Simulation summary

Q: What does r²SCAN give for MgCu2Ga4 (space group C2/m, no. 12)?
A: The Cu 3d PDOS at EF (states/eV/Cu atom) is 0.096, the Ga 4s PDOS at EF (states/eV/Ga atom) is 0.083 and the Ga 4p PDOS at EF (states/eV/Ga atom) is 0.28.

Q: What does HSE06 give for Rb3Ce(PO4)2 (space group P-3m1, no. 164)?
A: The calculated VBM–CBM gap is 4.57 eV.